DFT results

(111)-oriented germanium in which every top surface atom carries one H atom, etch step (*Ge)2GeH2 → the surface without it + GeH2(g) (GeH2 leaving; once the site has reacted with 1 H2), supercell cross-section 1.25 nm² / RPBE//r2SCAN+rVV10 (remark: r2SCAN+rVV10 missed its lab check on barriers; a lower path may exist; includes the relief of any strain from the step before; no saddle was found) / forward barrier height ΔE‡ 2.13 eV
MgZnO2 (Pmc21, No. 26), point defect Gd_{Mg}, atomically ordered alloy / DD-RSH-CAM (remark: a further charge may be stable; this method missed its lab check) / highest stable charge state 1 e / lowest stable net charge 0.00 e
Ce-doped m-ZrO2 (P21/c), 12.5 cat% Ce, in-plane lattice fixed to the polar phase's (001) plane at +2% biaxial strain, most stable orientation of this phase, one Zr28Ce4O64 special quasirandom structure / HSE06 on r2SCAN+rVV10 geometries (remark: not checked against measurements) / energy above the polar Pca2_1 film -77.7 meV per formula unit
the aqueous cleavage of the Si-O bond of SiF3-OHf(OH)3 (a cluster model of a silicate of Hf) by water (helped by H3PO4), 3 further explicit waters, etchant at 1 mol/L, associative path / ωB97M-V/C-PCM//B3LYP-D4 (remark: this method missed its lab check; the change with temperature is unreliable; the metal has fewer neighbors than in many solids, so may react far more easily than its film; the metal may hold too few waters; forms with a further bridge, which can be much lower, were left out) / log10 of the reaction rate per bond in 1/s from the Eyring equation at 80 °C with 1 M etchant 3.7 / log10 of the reaction rate per bond in 1/s from the Eyring equation at 160 °C with 1 M etchant 5.2